{"formula": "Zr4Pd5In", "sg": "P4/mmm, #123", "case": "+2% uniaxial strain along [110]", "xc": "r2SCAN+D3(BJ)", "density of states within about 0.2 eV of the Fermi energy [states/eV per atom]": 0.880}
{"formula": "Rb2AsSiH", "sg": "P21/m, #11", "xc": "DFT-PBEsol", "electron effective mass [m0]": 0.22}
{"formula": "HfNbGaC", "sg": "P-6m2, #187", "xc": "DFT-HSE06", "density of states within about 0.2 eV of the Fermi energy [states/eV per atom]": 0.240, "isotropic shear modulus μ (Hill approximation) [GPa]": 113.2, "VRH-averaged elastic modulus E [GPa]": 278.9, "second-order elastic constant C11 [GPa]": 321.3, "second-order elastic constant C12 [GPa]": 99.01, "second-order elastic constant C13 [GPa]": 110.5}
{"formula": "TlSnBi", "sg": "R3m, #160", "xc": "OFR2", "density of states within about 0.2 eV of the Fermi energy [states/eV per atom]": 0.353, "average electron speed at the Fermi level [10⁵ m/s]": 6.446}
{"formula": "Rb2KYF6", "sg": "Fm-3m, #225", "xc": "DFT-PBEsol", "electron effective mass [m0]": 0.53}
{"formula": "Hf2FeIn", "sg": "P4/mmm", "xc": "DFT-HSE06", "remark": "doubtful", "average electron speed at the Fermi level [10⁵ m/s]": 3.849}
{"formula": "V6Cu3Ag", "sg": "Amm2, #38", "case": "+2% biaxial strain in the (100) plane, other dimensions held", "xc": "DFT-r2SCAN", "calculated bandgap [eV]": 0.00}
{"formula": "La3SnN2", "sg": "I4/mmm", "xc": "SOGGA11", "density of states within about 0.2 eV of the Fermi energy [states/eV per atom]": 0.623}